Simulation summary

We ran r2SCAN+rVV10 on trimethyl(pyrrolidino)silane adsorbed on bare θ-TaN(0001), ending in Ta (1.12 intact molecules per nm²) (remark: the surface is metastable, as it has a lower form; at best metastable, as a reacted form is lower in r2SCAN+rVV10) and found that its shortest bond from adsorbate N to surface Ta is 2.44 Å, its shortest bond from adsorbate H to surface Ta is 2.27 Å, its largest Si-N bond length change upon adsorption is 0.093 Å, its largest C-N bond length change upon adsorption is 0.051 Å and its largest C-H bond length change upon adsorption is 0.020 Å.